[PBE0-D3(BJ)//ωB97X-D3(BJ)] gas-phase ion-pair formation e⁻ + InBr3(OMe2) → InBr3⁻ + Me2O⁺ + e⁻ (remark: not checked against measurements): thermochemical threshold energy at 0 K = 8.03 eV
[r²SCAN] a-Ga2O3, O atom (neighbours Ga at 1.77 Å (which has 4 O), Ga at 1.89 Å (5 O), Ga at 1.96 Å (3 O); 3.34 Å from the defect) at an O vacancy holding one H (charge -1; as H on metal; the missing O was bonded to 3 Ga; nearest metals Ga at 1.7 Å, Ga at 1.9 Å, Ga at 2.3 Å, Ga at 3.4 Å and Ga at 3.6 Å) (remark: not checked against measurements; a learned potential made the glass; metals trap two of the electrons, and in HSE06 such forms are almost never as stable as charge +1; without the cell's charged background, about 0.2 eV higher per unit of positive charge; with the core hole its sign may differ): initial-state O 1s binding-energy shift (relative to its element's mean in the defect-free film) = -0.81 eV, initial-state O 1s binding-energy shift (relative to the same atom without the defect) = -0.79 eV
[r²SCAN] a-In–Ga–Zn–O with cation ratio In:Ga:Zn = 1:1:2, O atom (neighbours Ga at 1.89 Å (which has 4 O), Zn at 1.97 Å (3 O), Zn at 2.13 Å (4 O), In at 2.60 Å (6 O); 3.42 Å from the defect) at an O vacancy (charge +1; the missing O was bonded to 1 In, 1 Ga and 2 Zn; nearest metals Zn at 1.9 Å, Zn at 1.9 Å, In at 2.2 Å, Ga at 2.9 Å and Ga at 3.6 Å) (remark: a learned potential made the glass; it may ionize in a larger cell; this form is never the stable one in HSE06): net s spin on the atom (in its PAW sphere) = 0.003 electrons, net p spin on the atom (in its PAW sphere) = 0.040 electrons
[r2SCAN + one-dimensional multiphonon theory with HSE06 coupling] monoclinic HfO2 (P21/c), Mo on Hf's site, net spin 2 μB at charge 0 and 3 μB at charge -1 (remark: such values missed their lab check badly, and real capture can be far faster): direct multiphonon capture cross-section at 300 K (electron capture at charge 0) = 1.2e-15 cm²
[LAK on r2SCAN geometries] a-In–Ga–Zn–O with cation ratio In:Ga:Zn = 3:1:2, Zn atom (bonded to 4 O at 1.96 to 2.03 Å), quenched sample no. 5, free of defects (remark: such values missed their lab check; a learned potential made the glass): quadrupole coupling C_Q of ⁶⁷Zn = -4.7 MHz
[GGA-PBEsol] molybdenum (Mo) (Im-3m), (301) slab, off-cut from (100), not reconstructed (remark: not checked against measurements): work function = 3.96 eV [experimental value: Mo (bcc, Im-3m): work function 4.3 eV (polycrystal)]
[HSE] substitutional N at the O site in a-InGaZnO with In:Ga:Zn = 5:1:3, avg. over sites (remark: a learned potential made the glass; not checked against measurements, and a related check on crystals missed; a single hole may be bound too weakly): effective correlation energy U = -0.01 eV
[r2SCAN-D4//ωB97X-D3(BJ)] gas-phase conversion of AlH(CH3)2 to Al(SiH3)(CH3)2 via silylation by Si2H6 with release of SiH4 (remark: not checked against measurements): activation enthalpy at 298 K (from separated reactants, singlet path) = 45.0 kJ/mol
[r2SCAN+rVV10//rev-vdW-DF2] HBr adsorbed on Si-terminated ZrSi2(021) (axes c < a < b) (remark: the same calculation in rev-vdW-DF2 missed its lab check; some starts fell apart, so it may be short-lived): adsorption energy (negative if bound) = -0.32 eV
[r²SCAN] Mn at the Mo(110)/β-Si3N4(0001) coincidence interface, minimum-energy site, areal solute density 1/1.05 nm⁻², commensurate 15:2 surface cells, θ = 19.5°, ε(Si3N4) = 3.6%, 1.5% (remark: an idealized interface, with no sites tried inside the Si3N4): shortest Mn-N distance from the solute = 2.11 Å, shortest Mn-Mo distance from the solute = 2.65 Å, shortest Mn-Si distance from the solute = 2.67 Å, Bader charge of the Mn solute = 0.43 e, Hirshfeld magnetic moment of the Mn solute = 3.27 μB, Voronoi volume of the Mn solute = 14.4 Å³
[HSE] substitutional N2 on the Se site in a freestanding 2H-MoSe2 monolayer (remark: the same atoms are lower as another defect; such values missed their lab check): transition level above valence band (+1/0) = 0.37 eV, transition level below conduction band (+1/0) = 1.60 eV, transition level relative to the vacuum level (+1/0) = -5.35 eV, transition level above valence band (0/-1) = 1.66 eV, transition level below conduction band (0/-1) = 0.31 eV, transition level relative to the vacuum level (0/-1) = -4.06 eV
[LC-ωPBE-D3(BJ)/SMD//B3LYP-D4] the aqueous cleavage of the Si-N bond of Si(OH)3-N(CH3)2 (a cluster model of SiCN) by acid hydrolysis with H3O⁺, 3 further explicit waters, etchant at 1 mol/L, associative path (remark: this method missed its lab check): Gibbs energy of the reactant complex relative to the separated reactants (25 °C) = -23.1 kJ/mol, Gibbs energy of the first transition state relative to the separated reactants (Si-O forms, 25 °C) = -10.1 kJ/mol, Gibbs energy of the intermediate relative to the separated reactants (adduct, 25 °C) = -17.5 kJ/mol, Gibbs energy of the second transition state relative to the separated reactants (Si-N breaks and 4 H transfers, 25 °C) = 7.0 kJ/mol, Gibbs energy of the product complex relative to the separated reactants (25 °C) = -93.8 kJ/mol
[GGA-PBEsol] SiO2(101) (α-cristobalite, 4.9 single silanols/nm²), band of the Si-O stretch of OH bonded to Si (mixed with the motion of the slab's own bonds; the higher in wavenumber of 2 such; one mode per cell) at the reacting site after the step O-H* + Hf(MeCp)2Me(OMe) → O-Hf(MeCp)2(OMe)* + CH4, computational cell 1.6 nm² in area (remark: the product may have lower forms): mean length of the stretching bonds = 1.610 Å
[GGA-PBEsol] clean (100) face of silicon with p(2×2)-ordered buckled dimers, band of the C-H stretch of CH3 bonded to N (one mode per cell) at the reacting site after the step Hf(NEtMe)4 → Hf(NEtMe)3* + NEtMe*, computational cell 1.2 nm² in area (remark: not checked against measurements; the product may have lower forms; rough, from few k-points): infrared intensity (per cell, summed over both in-plane directions) = 29 km/mol
[rev-vdW-DF2 on r2SCAN+rVV10 geometries] one oxygen atom on defect-free free-standing single-layer hexagonal BN (remark: r2SCAN+rVV10 missed the one such barrier measured; bonds of the sheet break open; partly strain, at r2SCAN+rVV10's lattice constant): energy relative to the free atom (at the transition state for passing through) = 1.63 eV, energy relative to ½ O2 (at the transition state for passing through) = 4.69 eV
[CCSD(T)//ωB97X-D3(BJ)] the gas-phase dissociative electron attachment e⁻ + InMeEt → InEt⁻ + CH3 (remark: not checked against measurements): thermochemical threshold energy at 0 K = 0.88 eV